Calculated properties

[HSE06] Cu2HgO3 (R-3m) (remark: doubtful: the run may have ended in a false, metastable or unconverged electronic or spin state): enthalpy of formation = -0.10 eV/atom
[PBEsol] MgS2Zn (P-4m2, #115): enthalpy of formation = -1.10 eV/atom
[MACE-MPA-0 (machine-learned potential)] AlGa3N2Sb2 (P3m1, #156): enthalpy of formation = -0.06 eV/atom
[r2SCAN] GeNiPd (P4/nmm, #129): enthalpy of formation = -0.44 eV/atom
[LDA] S3TeTi2 (P3m1, #156) (remark: doubtful: it includes the strain energy of another functional's geometry): enthalpy of formation = -1.28 eV/atom
[BEEF-vdW] AgPd3Ti2 (P4mm, #99): enthalpy of formation = -0.45 eV/atom
[PBEsol] BCu2NiSc (P4/mmm, #123): enthalpy of formation = -0.19 eV/atom
[PBEsol] Rb2CN2 (C2/m): enthalpy of formation = -0.50 eV/atom
[MS2] Al5Ti (P6_322, #182) (remark: doubtful: it includes the strain energy of another functional's geometry): enthalpy of formation = -0.19 eV/atom
[PET-OMat-S (machine-learned potential)] FeV4W3 (Im-3m, #229): enthalpy of formation = -0.07 eV/atom
[HSE06] Ga2Na2OSe3 (C2, #5): enthalpy of formation = -1.19 eV/atom
[HSE06] O6Pb2Sn (C2/m, #12): enthalpy of formation = -1.01 eV/atom
[r2SCAN] Hf3O8Zr (Pm, #6): enthalpy of formation = -3.68 eV/atom
[LDA] Hf2O8SiSn (Immm, #71): enthalpy of formation = -3.19 eV/atom
[LDA] Cd3SSe2 (P3m1, #156): enthalpy of formation = -0.57 eV/atom
[WC] Ag7Cu (Fmmm, #69): enthalpy of formation = 0.05 eV/atom
[MACE-MPA-0 (machine-learned potential)] AsPd2Te (P-6m2, #187): enthalpy of formation = -0.31 eV/atom
[SevenNet-0 (machine-learned potential)] InNiSn (Imma, #74): enthalpy of formation = -0.12 eV/atom
[WC] zinc aluminum selenide (ZnAl2Se4) (P-42m, #111) (remark: doubtful: it includes the strain energy of another functional's geometry): enthalpy of formation = -0.80 eV/atom
[r2SCAN] BaO6SnZr2 (Imm2, #44): enthalpy of formation = -3.11 eV/atom
[optB88-vdW] Na2InGaS4 (I-4) (remark: doubtful: it includes the strain energy of another functional's geometry): enthalpy of formation = -1.06 eV/atom
[BEEF-vdW] GaIn3Sb4 (P-43m, #215): enthalpy of formation = -0.12 eV/atom
[OFR2] GaPZr2 (R-3m, #166): enthalpy of formation = -1.00 eV/atom
[SOGGA] In2Ga3As3Sb2 (R3m): enthalpy of formation = -0.11 eV/atom